First-principles data

Formula	Symmetry	Case	Theory	Result	expt.
NbReS$_{3}$Se	P3m1	-	PBE+D3(BJ)	volume 18.5 Å^3/atom	-
SrNb$_{2}$C$_{2}$	P2/m	+1% (010) biaxial strain	TPSS	density of states within about 0.2 eV of the Fermi energy 0.585 states/eV per atom	-
NaSrV$_{2}$O$_{6}$	P4/mmm	-	r²SCAN	theoretical gap between occupied and unoccupied bands at the sampled k-points (may overestimate the band gap, reported as 0 below 0.1 eV) 0.00 eV	-
Ti$_{5}$Nb	Pmm2	-3% (001) biaxial strain	PET-OMAD-S (machine-learned potential)	volume 16.1 Å^3/atom	-
TlPbBr3	Pm-3m	on the lattice of KPbBr3	SevenNet-l3i5 (machine-learned potential)	G$_{Hill}$ 6.71 GPa; isotropic Young's modulus in the Voigt–Reuss–Hill (VRH) scheme 17.89 GPa; stiffness matrix element C11 42.90 GPa; stiffness matrix element C12 5.44 GPa; stiffness matrix element C44 2.80 GPa; Hill-averaged Poisson ratio 0.334	-
Co2AlCu	P-6m2	-	GGA-PBE	c-axis unscreened plasma energy 4.491 eV; direction-averaged ρλ 12.18 10⁻¹⁶ Ω m²; resistivity–mean free path product in the basal plane 11.83 10⁻¹⁶ Ω m²; ρλ figure of merit for c-axis transport 12.94 10⁻¹⁶ Ω m²	-
InGaPSb	Pmm2	-2.4% (100) biaxial strain	GGA-PBE	volume 27.2 Å^3/atom	-
Li$_{2}$Cd$_{2}$NAs	R3m	at 10 GPa	GGA-PBEsol	density of states within about 0.2 eV of the Fermi energy 0.088 states/eV per atom	-
ScGaO$_{3}$	R3c	-	GGA-PBEsol	enthalpy of formation -2.76 eV atom⁻¹	-
InAl3O6	R3	-	GGA-PBEsol	lowest zone-center optical phonon frequency (negative if imaginary) 175.8 1/cm; orientationally averaged electronic relative permittivity ε$_{r}$,∞ 3.701; long-wavelength index of refraction (isotropic average) 1.924; double refraction (n$_{e}$ − n$_{o}$) -0.029	-
CdS	P6$_{3}$mc	at 12 GPa	RPBE	theoretical minimum vertical band gap 1.544 eV	CdS (sphalerite, F-43m) at ambient pressure: band gap = 2.42 eV (298 K)
ordered PbS$_{0.5}$Se$_{0.5}$	C2/c	-	LDA	total-energy difference E − E(ordered C2/m) 0.020 meV atom⁻¹	-
BaSrTi$_{2}$O$_{6}$	R3m	-	PET-OMAD-S (machine-learned potential)	volume 12.3 Å^3/atom	-
EuDyCuS$_{3}$	Pnma	-	PBE+U	volume 21.9 Å^3/atom	-
Ba2ZrTiO6	P4/mmm	-	SevenNet-l3i5 (machine-learned potential)	stiffness matrix element C44 90.87 GPa	-
TaTi$_{3}$Si$_{3}$Ge	Pm	-	PET-MAD-S 1.6 (machine-learned potential)	enthalpy of formation -0.44 eV atom⁻¹	-